First-principles data

Within PET-OMat-S (machine-learned potential), a neutral S-on-Sn antisite (S_Sn) in ZrSnS2Te2 (space group #164) (relative to the pure elements, supercell of 24 atoms) (remark: doubtful: it includes the strain energy of another functional's geometry) is found to have an energy of formation of 0.90 eV.